Al2TaNbO8 [Immm] by r2SCAN meta-GGA → formation enthalpy -3.1 eV per atom
monoclinic ordered As<sub>2</sub>S<sub>1.5</sub>Te<sub>1.5</sub> [C2/m, monoclinic] by r2SCAN+rVV10 → formation enthalpy 0.0 eV per atom
orthorhombic Pb<sub>2</sub>SnTiO<sub>6</sub> [Amm2, orthorhombic] by r2SCAN meta-GGA (remark: doubtful: it includes the strain energy of another functional's geometry) → formation enthalpy -2.1 eV per atom
cubic V<sub>6</sub>Co<sub>7</sub>Ge<sub>16</sub> [Fm-3m, cubic] by DFT (PBE) → formation enthalpy 0.0 eV per atom
orthorhombic Cd<sub>3</sub>V<sub>2</sub>O<sub>7</sub> [Cmc2<sub>1</sub>, orthorhombic] by PBE+U → formation enthalpy -1.9 eV per atom
trigonal WReS<sub>2</sub>Se<sub>2</sub> [P3m1, trigonal] by TPSS (remark: doubtful: it includes the strain energy of another functional's geometry) → formation enthalpy -0.4 eV per atom
tetragonal ordered Ba<sub>0.5</sub>Sr<sub>0.5</sub>NbO<sub>3</sub> [P4/mmm, tetragonal] by SCAN (remark: doubtful: it includes the strain energy of another functional's geometry) → formation enthalpy -3.0 eV per atom
tetragonal ordered InAs<sub>0.5</sub>Sb<sub>0.5</sub> [P4/mmm, tetragonal] by DFT (PBE) → formation enthalpy 0.0 eV per atom
Sr2NbTiO6 [I4/m] by DFT (PBE) → formation enthalpy -3.0 eV per atom
monoclinic HfTi<sub>3</sub>VN<sub>5</sub> [Cm, monoclinic] by r2SCAN meta-GGA → formation enthalpy -1.8 eV per atom
trigonal ordered SnSe<sub>0.5</sub>Te<sub>1.5</sub> [P3m1, trigonal] by PET-MAD-S 1.6 (machine-learned potential) (remark: doubtful: it includes the strain energy of another functional's geometry) → formation enthalpy 0.0 eV per atom
W2IrNi [Pmm2] by DFT (PBE) → formation enthalpy -0.1 eV per atom